Calculated properties

Fe₃Pd (Pmmn); EAM (force field); shear modulus (Hill average): 39.68 GPa; Young's modulus (Hill average): 108.8 GPa; Poisson's ratio (Hill average): 0.371; longitudinal speed of sound in a polycrystal: 4.628 km/s; transverse speed of sound in a polycrystal: 2.098 km/s; elastic Debye temperature: 302.5 K
ZnMgSe₂ (Cm), Cm order; PET-OMAD-S (machine-learned potential); volume: 24 Å³ per atom
NaScAg₂Cl₆ (R3), at 6 GPa; HSE06 hybrid DFT; change in volume: -13.51 %
AgCo₄ (I4/m), +1.5% biaxial strain in the (001) plane; r2SCAN meta-GGA; calculated band gap: 0.0 eV